GGA-PBEsol gives Zr2FeN (P63/mmc, hexagonal) an energy of formation of -0.82 eV per atom. r²SCAN predicts that LiBeP (P63/mmc, hexagonal) has an energy of formation of -0.64 eV per atom. r²SCAN predicts that Mg2Ga2O3 (P2/m, monoclinic) has an energy of formation of -2.15 eV per atom. r²SCAN predicts that ScRuMoO6 (Cmm2, orthorhombic) (without spin polarization) has an energy of formation of -2.23 eV per atom. r2SCAN+rVV10 gives Cu2HfRuS5 (P1) (no spin) an energy of formation of -0.84 eV per atom. r²SCAN predicts that In3Ge2 (Pm-3m) has an energy of formation of 0.27 eV per atom. r2SCAN+rVV10 gives LiAgAl2Te4 (I-4, tetragonal) an energy of formation of -0.61 eV per atom. r2SCAN+U predicts that BaCoPtO4 (R3, rhombohedral) has an energy of formation of -1.58 eV per atom. r²SCAN predicts that SrYPd2Bi3 (Pm) has an energy of formation of -0.81 eV per atom. r2SCAN+rVV10 gives Mg3BiAs2P (P63mc, hexagonal) an energy of formation of -0.50 eV per atom. HSEsol predicts that perovskite barium zirconium sulfide (Pnma, orthorhombic) has an energy of formation of -2.09 eV per atom. r2SCAN+rVV10 predicts that ordered CuSe0.2S0.8 (R-3m, rhombohedral) has an energy of formation of -0.25 eV per atom. r2SCAN+rVV10 gives ZnGeSb2 (P21/c, monoclinic) an energy of formation of 0.12 eV per atom. r²SCAN predicts that CdBe2O3 (Pm) has an energy of formation of -2.35 eV per atom. r2SCAN+rVV10 gives CuZnSiPSe2 (I-42d, tetragonal) an energy of formation of -0.44 eV per atom. r2SCAN+U gives Fe6In7GaO21 (Pm, monoclinic) an energy of formation of -1.84 eV per atom.